Simulation summary

With PBEsol ΔSCF on r²SCAN+rVV10 geometries, we obtain for a Si atom (bonded to 2 H and 2 I) of intact adsorbed SiH2I2 on clean Co(0001) surface (coverage 1.19 per nm²) (remark: its lab check passed, but had no case like this; at best metastable, as a reacted form is lower) a Si 2p3/2 core-level binding energy (CLBE, Fermi-level reference, aligned to one measured peak) of 100.66 eV.

With RPBE//rev-vdW-DF2, we obtain for the dissociation of adsorbed CCHCHCHC into adsorbed CCHCHCC and H on Al/Co-terminated CoAl(110) with 13.2 preadsorbed Al atoms per nm² (0.91 nm² cell) (remark: the surface itself rearranges) an E_a from the adsorbed reactant of 1.57 eV, an E_a,rev (from separately adsorbed products) of 1.12 eV and a transition-state destabilisation relative to the clean surface, both energies referenced to the gas (positive = less stable) of 0.74 eV.

Calculations on a magnesium substitutional on boron complexed with an interstitial hydrogen atom (Mg_B–H_i) in cubic boron nitride (in its lowest form at each charge) with HSE (remark: not checked against measurements) yield a CTL (0/-2) referenced to the valence band edge, cell volume changed hydrostatically by -1.5% of 4.868 eV, a CTL (0/-2) referenced to the valence band edge, cell volume changed hydrostatically by +1.5% of 4.762 eV, an E_v-referenced 0/-2 charge-state transition energy at -2% biaxial strain in the (001) plane, most favourable orientation of 4.798 eV, an E_v-referenced 0/-2 charge-state transition energy at +2% biaxial strain in the (001) plane, most favourable orientation of 4.512 eV, a CTL (0/-2) from the valence band edge at -1% strain, [110] uniaxial loading, most favourable orientation of 4.790 eV and a CTL (0/-2) from the valence band edge at +1% strain, [110] uniaxial loading, most favourable orientation of 4.737 eV.

With r²SCAN on r²SCAN+rVV10 geometries, we obtain for intact adsorbed H2O2 on hydroxylated monoclinic ZrO2(-111), with 4.5 bridging OH per nm² (coverage 0.75 per nm²) (remark: at best metastable, as a reacted form is lower; a bond of the surface opens) an adsorption-induced vacuum level shift ΔE_vac (relative to the surface without adsorbate) of 0.34 eV.

Calculations on a Si vacancy with 3 N in place of 3 C beside it near the interface of SiO2 on the polar faces of 4H-SiC (3.2 Å into the 4H-SiC from interface 1, the Si face, (0001), of 4H-SiC against SiO2) with HSE (remark: one site in one model; this method missed its lab check) yield an isotropic C-13 hyperfine parameter of the atom with the largest spin population, charge 0 of 77.8 MHz.

Calculations on a Zn atom (bonded to 4 O at 1.89 to 2.03 Å) (the lower in coupling of 2 such) in amorphous In-Zn oxide (In:Zn = 1:2) (defect-free, quenched sample 7) with HSE06 on r²SCAN geometries (remark: such values missed their lab check; a learned potential made the glass) yield a nuclear quadrupole coupling constant C_Q of ⁶⁷Zn of -18.1 MHz.

Calculations on a sulfur substitutional on oxygen complexed with a tantalum substitutional on hafnium (SO–TaHf) in monoclinic hafnium dioxide (charge -1, spin 1, on the O site with 3 Hf at a mean 2.08 Å, about C1 symmetry, nucleus: O with 3 Hf at 2.12 to 2.24 Å and 1 Ta at 2.24 Å, 2.24 Å from the atom with the most spin) with HSE yield an oxygen-17 hyperfine interaction tensor eigenvalue closest to zero of 1.47 MHz, a principal component of A(¹⁷O) with the second-largest magnitude of -2.58 MHz, a ¹⁷O HFC principal value A_ii (greatest in magnitude) of 5.00 MHz and a core-polarization contribution to the ¹⁷O isotropic hyperfine coupling constant of 1.25 MHz.

With TASK, we obtain for a Ga dangling bond (backed by three N) with added F near the interface of Si3N4 on GaN(1-100) (0.6 Å into the GaN from interface 1) (remark: one site in one model; one charge is only metastable; a lower structure may be missing; the passivant also bonds to other atoms; involves a charge at which the stack's own anions bond to each other; the carrier is trapped on other atoms nearby; the same calculation in HSE06 missed its lab check) a (+2/+1) charge transition level above the VBM of GaN of -0.20 eV.

Calculations on a vacancy of Zr in ZrSiO4 (I41/amd) (net spin 0 μB at charge 0 and 1 μB at charge -1, in a metastable form at charge -1) with HISS (remark: a lower electronic state was found; one charge is never the lowest (negative U); the carrier changes its orbital on the way; one vibration describes it poorly; from an extrapolated curve; such barriers missed their lab check, and real ones can be far lower) yield a classical activation energy for electron capture at charge 0, from the CC diagram of 0.01 eV.

With r²SCAN, we obtain for V on Si's site at the perfect screw dislocation in Si (Fd-3m) (Burgers vector 1/2⟨110⟩, line along ⟨110⟩, core structure: glide set, reconstructed with a double period, one defect per 15.4 Å of line) a nearest-neighbour distance of V in the bulk, charge state -1 of 2.43 angstrom, a Löwdin atomic charge on V in the bulk (q = -1) of 0.72 e and a m_Hirshfeld(V) in the bulk, q = -1 of 1.90 Bohr magnetons.

With harmonic transition-state theory on r²SCAN+rVV10//rev-vdW-DF2, we obtain for Mo((CH3)3CN)2(N(CH3)2)2* dissociating to Mo((CH3)3CN)(N(CH3)2)2* + (CH3)3CN* on Mo(321) with θ(B) = 16.2 nm⁻² (1.67 nm² cell) (remark: the same calculation in rev-vdW-DF2 missed its lab check on clean surfaces' barriers; the barrier may be far too high, as the path may not begin at the reactant's lowest pose; the surface itself rearranges; only an estimate, as no saddle converged; may be too fast, as any rise to the separated fragments isn't counted) a log10 of the reactive uptake coefficient per gas-surface collision at T = 300 °C of 0.0.

Calculations on a Ga atom (bonded to 5 O; 3.35 Å from the defect) at interstitial H (charge -1; as H on metal; nearest metals In at 1.8 Å, In at 2.0 Å, Ga at 2.4 Å, Ga at 3.3 Å and Ga at 3.6 Å) in a-In-Ga-O (cation ratio In:Ga = 2:1) with r²SCAN (remark: not checked against measurements; a learned potential made the glass; usually not the lowest form at this charge; without the cell's charged background, about 0.2 eV higher per unit of positive charge; with the core hole its sign may differ) yield a Ga 1s binding energy shift without final-state effects, relative to the Ga average in the defect-free film of -0.15 eV and an initial-state Ga 1s core-level binding energy shift relative to the same atom in the defect-free structure of -0.07 eV.